Computed values

An added O atom (bonded to 4 Ga at 2.03 to 2.06 Å; 1.6 Å into the GaN from the interface at the Ga face (0001) of GaN) at an N vacancy with added O (charge +1; 1.6 Å into the GaN from the interface at the Ga face (0001) of GaN) in a stack of epitaxial Al0.25Ga0.75N constrained to the in-plane lattice of its GaN(0001) substrate was studied in r2SCAN ΔSCF on HSE06 geometries (remark: atoms' shifts narrowly missed their lab check; one small model of the interface; the alloy is an ordered stand-in), where its oxygen 1s core-electron binding energy (ref. GaN VBM, single-line experimental calibration) equals 530.82 eV. Within binary-encounter-Bethe (BEB) theory on G0W0 levels//ωB97X-D3(BJ), gaseous NbF5(thf) (name: pentafluoro(tetrahydrofuran)niobium) (remark: not checked against measurements) is found to have a total electron-impact ionization cross section at 100 eV of 21.4 Å², a total electron-impact ionization cross section at 200 eV of 18.6 Å², a total electron-impact ionization cross section at 500 eV of 11.8 Å² and a total electron-impact ionization cross section at 1000 eV of 7.38 Å². A C atom (bonded to O and 2 C) of intact adsorbed hexafluoroacetylacetone (enol) on amorphous Si2N2O surface bearing 1.7 NH2, 3.4 OH and 3.4 NH nm⁻² (surface concentration Γ = 0.85 nm⁻²) was studied in r2SCAN+rVV10 (remark: one small patch, and a learned potential made the glass; the surface is metastable, as it has a lower form; at best metastable, as a reacted form is lower), where its length of the C–O bond equals 1.32 Å, its C-C bond length (min) equals 1.34 Å, its largest bond length d(C–C) equals 1.51 Å and its vertical offset Δz from the highest non-H atom of the pre-adsorption surface equals 0.6 Å. Within r2SCAN+rVV10, HBr adsorbed on diamond(111), with one H on each top C atom (coverage 1.14 per nm², intact) (remark: not checked against measurements) is found to have an Ead (negative values indicate attraction to the surface) of -0.16 eV. Within HISS, the O vacancy complexed with a substitutional Mg impurity at the Al site in corundum (Al2O3) (total magnetization (μB): 1 for q = 0, 0 for q = -1) (remark: this method missed its lab check) is found to have an acceptor ionization energy (0/1-) of 5.41 eV and a trap depth Ec − Et (0/1-) of 4.03 eV. The reaction HF(g) → HF(surface, split or whole) on previously adsorbate-free (110) face of rutile-structure GeO2 loaded with 5.6 HF per square nanometer (surface area of 1.07 nm² per cell) was studied in (RPA+rSE)@PBEsol//r2SCAN+rVV10 (remark: not checked against measurements; sensitive to the slab's thickness), where its average ΔE of reaction over the coverage range from zero to the present coverage equals -1.53 eV. A substitutional Ag impurity at the Al site in zinc-blende AlSb was studied in r2SCAN+rVV10, where its shortest Ag–Sb separation, defect charge 0 equals 2.68 Å, its Δr(Ag) from the lattice site, q = 0 equals 0.02 Å, its shortest Ag–Sb separation, defect charge -1 equals 2.66 Å, its Δr(Ag) from the lattice site, q = -1 equals 0.01 Å, its shortest Ag–Sb separation, defect charge -2 equals 2.66 Å and its Δr(Ag) from the lattice site, q = -2 equals 0.01 Å. An In atom (with a share of the trapped electrons; neighbours O at 2.13, 2.16 and 2.22 Å; nearest metal In at 3.09 Å; 1.66 Å from the defect) at an O vacancy (charge 0; the missing O was bonded to 2 In and 2 Zn; nearest metals In at 1.7 Å, In at 2.0 Å, Zn at 2.1 Å, Zn at 2.5 Å and In at 3.6 Å) in amorphous In-Zn oxide (In:Zn = 1:1) was studied in HSE06 ΔSCF on r2SCAN geometries (remark: not checked against measurements; a learned potential made the glass), where its In 3d XPS binding energy shift vs. the mean over In atoms in the defect-free film equals -0.27 eV. A surface Mo atom (bonded to 10 Mo, and to 2 C of the adsorbate; 0.1 Å above the adsorbate-free surface's top heavy atom) beside intact adsorbed dicobalt hexacarbonyl tert-butylacetylene on bare Mo(110) (coverage 0.65 per nm²) was studied in r2SCAN ΔSCF on r2SCAN+rVV10 geometries (remark: its lab check passed, but had no case like this; partly dissociated, with a bond stretched by over 18%), where its binding energy of the Mo 3d5/2 photoemission line (zero at the Fermi level, calibrated using one measured line) equals 227.72 eV, its XPS chemical shift of Mo 3d5/2 from the substrate component equals -0.18 eV, its Mo 3d5/2 initial-state shift vs. the substrate line equals -0.15 eV and its final-state relaxation term in BE(Mo 3d5/2) − BE(substrate Mo 3d5/2) equals -0.03 eV. The reaction Si-C + HCl → Si-Cl + H-C of one molecule with one Si-C bond in amorphous Si40O40N18C10H14 cell representing SiOCN with 11 at.% H (representative 1.88 Å bond, attacked Si with 2 O, 1 N and 1 C neighbours, leaving C with 4 Si neighbours at 105°, 111° and 122° to the bond) was studied in r2SCAN on r2SCAN+rVV10 geometries (remark: barely checked against measurements; the glass is a bond-switching model; probably about 0.2 eV too low, to judge by coupled cluster on molecules; the highest of 2 saddles; a higher saddle may lie on the way), where its TS energy (relative to the isolated molecule and bare glass) equals 2.00 eV and its ΔE‡ relative to the molecule's lowest minimum beside the bond equals 2.20 eV. Within ωB97M-V//r2SCAN+rVV10, MgCp2 adsorbed on Si(100)-(2×1), with one F on each dimer atom (0.85 intact molecules per nm²) (remark: not checked against measurements) is found to have an Ead (negative values indicate attraction to the surface) of -0.43 eV. Within G0W0@ωB97X-D3(BJ)//ωB97X-D3(BJ), gaseous SnMe(OMe)3 (name: trimethoxo(methyl)tin) (remark: not checked against measurements) is found to have an IE of occupied level 2, numbered from the top with degenerate levels merged of 10.9 eV, an IE of occupied level 3, numbered from the top with degenerate levels merged of 11.7 eV, an IE of occupied level 4, numbered from the top with degenerate levels merged of 12.5 eV, an IE of occupied level 5, numbered from the top with degenerate levels merged of 14.7 eV, an IE of occupied level 6, numbered from the top with degenerate levels merged of 15.0 eV and an IE of occupied level 7, numbered from the top with degenerate levels merged of 15.4 eV. HCl-dosed β-Si3N4(0001) with 6.0 nm⁻² OH and 6.0 nm⁻² NH, at HCl coverage 4.0 nm⁻² (surface area of 1.50 nm² per cell) was studied in r2SCAN+rVV10 (remark: a rebuilt layer, which a real surface needn't reach; from a provisional projection; the starting surface has a lower form), where its average ICOHP of the H-N bonds for added H coordinated to 1 N equals -8.54 eV and its average covalent bond order ICOBI between H and N for newly added H bonded to 1 N equals 0.79. aluminum diffusion along the (11-22)[1-100] symmetric tilt grain boundary in hexagonal close-packed ruthenium was studied in DFT (r2SCAN) (remark: this method missed its lab check), where its [1-100] diffusion activation energy, migration plus any defect formation equals 4.10 eV, its [11-2-3] diffusion activation energy, migration plus any defect formation equals 3.61 eV, its change in diffusion activation energy from bulk to boundary (direction of lowest activation energy) equals -1.15 eV and its lowest grain-boundary diffusion activation energy relative to bulk, including the segregation energy equals -1.46 eV. Within ωB97M-V/SMD//B3LYP-D4, the aqueous cleavage of the Si-O bond of SiH(CH3)2-OSiH3 (a cluster model of a silylated oxide or low-k film) by acid hydrolysis with H3O⁺ (3 further explicit waters, etchant at 1 mol/L, associative path) (remark: this method missed its lab check; probably too high, as the hydronium must stay beside the bond) is found to have a largest free energy barrier at 25 °C measured from the reactants or any preceding minimum of 84.1 kJ mol⁻¹, a log10 of the reaction rate per bond in 1/s from the Eyring equation at 25 °C with 1 M etchant of -1.9 and a dilute-limit log k at 25 °C (k = second-order Eyring rate constant per bond in M⁻¹ s⁻¹) of -1.9. The reaction O(surface) + 2 HF(g) → 2 F(surface) + H2O(g) on anatase TiO2(001) following replacement of oxygen by fluorine on the bare surface, 3.1 O/nm² removed and 2 F added per O (surface area of 1.28 nm² per cell) was studied in r2SCAN+rVV10 (remark: not checked against measurements; the starting surface has a lower form), where its average ΔE of reaction over the coverage range from zero to the present coverage equals -2.50 eV and its ΔEr averaged over the coverage interval starting at 1.6 nm⁻² and ending at this coverage equals -2.00 eV.